Calculated properties

| Formula | Space group | System | Functional | Remark | Surface energy [J/m²] |
|---|---|---|---|---|---|
| ZnAl16Sn7O32 | Pm | (201) surface | DFT (r2SCAN) | may be polar | 1.2 |
| y-Y2Si2O7 | - | (012)-oriented surface | DFT (r2SCAN) | - | 1.2 |
| Sc3C2 | Fddd | (010)-oriented surface | DFT (r2SCAN) | - | 1.2 |
| RbBiO2 | C2/c | (130) surface | DFT (r2SCAN) | - | 0.3 |
| MoSn15Ge16Si32 | P-4 | (100)-oriented surface | DFT (r2SCAN) | may be polar | 1.1 |
| RbKTa2Te2O12 | Imm2 | (011)-oriented surface | DFT (r2SCAN) | - | 1.0 |
| B2 AuZn | Pm-3m | (221)-oriented surface | DFT (r2SCAN) | - | 0.9 |
| ScRu3Be2Al6 | P6/mmm | (10-10) surface | DFT (r2SCAN) | - | 2.0 |
| Rb3AuSe2 | R-3c | (01-12)-oriented surface | r²SCAN+rVV10 | - | 0.3 |
| GaSn2Bi | I-42d | (112)-oriented surface | RPBE | - | 0.3 |
| Ba2In2Te3 | R-3m | (10-17)-oriented surface | r²SCAN+rVV10 | - | 0.3 |
| Li2ZnSnSe2S2 | Pc | (230)-oriented surface | DFT (r2SCAN) | perhaps lowered by a distortion | 0.4 |
| Ba4Pb2Ga3Ta3O18 | Imm2 | (100)-oriented surface | DFT (r2SCAN) | - | 0.9 |
| PdCu47Ge6 | P-6 | (10-11)-oriented surface | DFT (r2SCAN) | - | 1.4 |
| MgTiO2 | P-6m2 | (10-10)-oriented surface | DFT (r2SCAN) | may be polar | 1.4 |
| Hf9Ta7N24 | C2 | (111)-oriented surface | DFT (r2SCAN) | - | 1.4 |
| Ni3IrAs4S4 | P1 | (100)-oriented surface, treated as non-magnetic | DFT (r2SCAN) | - | 0.5 |
| NaMoSeS | P-1 | (02-1) surface | DFT (r2SCAN) | may be polar | 0.7 |
| CuAu2O4 | I41/a | (213) surface | r²SCAN+U+rVV10 | may be polar | 1.6 |
| Zr2C | P-3m1 | (01-13) surface | r²SCAN+rVV10 | - | 2.0 |
| Li2Ca4SiTe3 | Pmmn | (001)-oriented surface | DFT (r2SCAN) | - | 0.6 |
| Nb6I13F | Aea2 | (031)-oriented surface | r²SCAN+rVV10 | may be polar | 0.2 |
| Ag16AuTa15O48 | R-3 | (10-14)-oriented surface | DFT (r2SCAN) | may be polar | 1.1 |
| ordered Mg0.75Cd0.25S | Pm-3m | (100)-oriented surface | r²SCAN+rVV10 | - | 0.6 |